Crystal  Space group  Case  Functional  Remark  Phonon-scattering resonance frequency f_res [THz]
zinc-blende AlP  #216  N(P), neutral  r2SCAN + T-matrix  not checked against measurements  6.6